Calculations on a Va_Al center in Sn2Al2Ca2O9 (#60) (in the growth that favours it most) with r²SCAN with HSE06 band edges (remark: further charges may be stable) yield a formation energy in the +3 charge state with the Fermi level at the valence band maximum of 1.59 eV, a formation energy in the +2 charge state with the Fermi level at the valence band maximum of 2.41 eV, a formation energy in the +1 charge state with the Fermi level at the valence band maximum of 3.82 eV, a formation energy in the 0 charge state with the Fermi level at the valence band maximum of 5.60 eV, a formation energy in the -1 charge state with the Fermi level at the valence band maximum of 8.33 eV and a formation energy in the -2 charge state with the Fermi level at the valence band maximum of 10.91 eV.